Simulation summary

formula & symmetry & case & functional & formation energy [eV] \\
\hline
ScInSiGeO$_{7}$ & P1, #1 & neutral Li in an interstitial position, 33-atom supercell, referenced to the pure elements & r2SCAN+D3(BJ)-ATM & 0.07 \\
AgHF$_{2}$ (silver hydrogen fluoride) & R$\bar{3}$m, #166 & neutral Ag vacancy defect, 52-atom supercell, referenced to the pure elements & SevenNet-0 (machine-learned potential) & 0.22 \\